| crystal | symmetry | theory | result |
|---|---|---|---|
| Li$_{2}$MgSiO$_{4}$ | Pc | DD-r2SCANH | lowest direct band-to-band transition energy minus band gap in DD-r2SCANH 0.15 eV |
| Ca$_{2}$AgBi | P2$_{1}$/m | r2SCAN+rVV10 | elastic shear modulus 26 GPa; E 66 GPa |
| CuCr$_{3}$V$_{2}$S$_{8}$ | Cm | r²SCAN | net spin moment 0.00 μ_B/atom |
| Cs2Co2O5 | R3m | r2SCAN+U | mean atomic volume 21.3 Å³ per atom |